Calculated properties

amorphous Al₂O₃ with 7.2×10¹⁴ OH/cm², reaction [C5H7O2]* + Mo(PhEt)2 → [C5H7O2]Mo(PhEt)* + PhEt (Mo(PhEt)2 = bis(ethylbenzene)molybdenum) at a full inhibitor layer of acetylacetone (enol) (bound by Hacac + OH* → C5H7O2* + H2O; 3.6 per nm²), less one molecule per cell,, 1.11 nm² cell; r2SCAN+rVV10 (remark: not checked against measurements; one patch of a glass that a learned potential made; the slab has a lower form); reaction energy (from the separated reactants to the adsorbed products) 0.50 eV; reaction energy (from the separated reactants to the separated products) 1.09 eV
bare Pt(111) versus amorphous SiO2 with 4.1 OH per nm², initial uptake of HfCl4 after the inhibitor bis(dimethylamino)dimethylsilane (100 Pa; a layer with a one-molecule gap in each cell wherever it stays), precursor at 10 Pa; transition-state theory on optB88-vdW//r2SCAN+rVV10 (no better than guessing on published processes) (remark: r2SCAN+rVV10 missed its lab check on sticking probabilities; first steps on ideal surfaces, not a film's selectivity; one patch of a glass that a learned potential made; the slab has a lower form; this approach missed its lab check on selectivity; uptake on Pt(111) may be too high; uptake on SiO2 may be too high); log10 of the uptake rate on Pt(111) over that on SiO2 (150 °C) 0.1; log10 of the uptake rate on Pt(111) over that on SiO2 (250 °C) 0.5
m-ZrO₂(1̄11) hydroxylated with 4.5 bridging OH nm⁻², reaction MoCl5 → MoCl4* + Cl* at a full inhibitor layer of acetylacetone (enol) (bound by Hacac + OH* → C5H7O2* + H2O; 3.0 per nm²), 1.33 nm² cell, gas at 10 Pa; transition-state theory on optB88-vdW//r2SCAN+rVV10 (remark: not checked against measurements; an unconfirmed saddle; the adsorbed precursor is ionized, so this holds only at about one per cell; the product can fall back, so it assumes a further step that takes 1 s; with estimated vibrations); log10 of the net rate per site in s⁻¹, ignoring competing reactions (250 °C) -17.0; log10 of the net rate per site in s⁻¹, ignoring competing reactions (400 °C) -16.3; log10 of the net rate per site in s⁻¹, ignoring competing reactions (550 °C) -15.8
3-atom Pt cluster on Ru(0001), with a full layer of H in fcc hollows, lowest form found, including any reaction with the surface; PBEsol (remark: the same calculation in r2SCAN+rVV10 missed its lab check; it reacts with the surface, and a lower structure may well be missing; the program warned about an electronic state); binding energy per atom against free atoms (positive if bound) 5.72 eV
the aqueous cleavage of the Si-O bond of Si(OSiH3)F2-OSiH3 (a cluster model of SiO2) by H2F3⁻, 3 further explicit waters, etchant at 1 mol/L, an alternative to the lowest path found, associative path; ωB97M-V/SMD//B3LYP-D4 (remark: this method missed its lab check); Gibbs energy barrier at 25 °C (largest rise from the reactants or any minimum reached first) 32.3 kJ/mol
C in Fd-3m, Ba on C's site, neutral; PBEsol (remark: from a small supercell, whose images affect the defect strongly); on-site force constant of Ba (softest direction) 29.1 eV/Å²; on-site force constant of Ba (intermediate direction) 29.1 eV/Å²; on-site force constant of Ba (stiffest direction) 67.2 eV/Å²
an isolated pair of neutral Sn and Re atoms, lowest electronic state found, relative to the separate atoms; scalar-relativistic LDA (remark: not checked against measurements); interaction energy (0.9 Å apart) 449.4 eV; interaction energy (1 Å apart) 282.6 eV
initially bare Si(100), with buckled dimers (p(2×2)), after adsorbing 10.2 Cl per nm², removal of one surface atom as SiCl3(g), 1.18 nm² cell; r2SCAN+rVV10 (remark: not checked against measurements; a rebuilt layer, which a real surface needn't reach; an upper bound); removal energy (at the easiest site found, with any ligands taken from the surface) 2.81 eV
pristine tungsten (110) substrate, Cl atom (bonded to 3 W of the surface; one of 2 alike) of reacted BCl3 (split into BCl (on W) and 2 × Cl (on W)), coverage 0.88 per nm²; PBEsol ΔSCF on r2SCAN+rVV10 geometries (remark: its lab check passed, but had no case like this; other products may be lower); core-level Cl 2p3/2 binding energy (from the Fermi level, calibrated to one measured line) 199.65 eV
amorphous In-Zn-O with In:Zn = 1:3, In atom (with a share of the trapped electrons; neighbours O at 2.17, 2.22, 2.24 and 2.52 Å; nearest metal Zn at 2.82 Å; 1.39 Å from the defect) at an O vacancy (charge 0; the missing O was bonded to 2 In and 2 Zn; nearest metals In at 1.4 Å, Zn at 2.1 Å, In at 2.7 Å, Zn at 3.2 Å and Zn at 3.3 Å); r²SCAN (remark: a learned potential made the glass; includes a lasting rearrangement of the glass); gain of s electrons in the atom's sphere (relative to the same atom without the defect) 0.17
gaseous ZnCl2(OMe2), name: dichloro(dimethyl ether)zinc; B2GP-PLYP-D3(BJ)//ωB97X-D3(BJ) (remark: not checked against measurements); vertical ionization energy 10.61 eV; adiabatic ionization energy 10.03 eV; adiabatic electron affinity (the anion is in loosely held pieces) 0.57 eV; anion vertical detachment energy (the anion is in loosely held pieces) 2.56 eV
Si in place of Al at the 180° domain wall on (10-10) in wurtzite AlN, the zigzag inversion boundary IDB*, charge +1, one defect per 185 Å² of wall, wall moving held flat; HSE06 on r2SCAN+rVV10 geometries (remark: not checked against measurements); barrier for the same area of wall without the defect 5.947 eV